Crystal  Space group  Theory  Atomic volume [Å³ per atom]
Zr4NbAl3  I4/mcm  r2SCAN  20
rhombohedral Rb₃Sc₂F₉ (rubidium scandium fluoride)  R3̄c  r2SCAN  17
tetragonal La₂Ni₄Ga₃Sn intermetallic  P4̄m2  r2SCAN  18
hexagonal Al3 Au1 Ni1 Pd1 Zr3  P6̄  r2SCAN  17
orthorhombic Ba₃In₂OsO₉ (barium indium osmium oxide)  Immm  r2SCAN  14
Na3Ca(BO3)2  P-3m1  r2SCAN  13
tetragonal CoCuZnGa intermetallic  P4mm  r2SCAN  12
tetragonal Ag2 Ge1 La1 Si1  I4mm  r2SCAN  20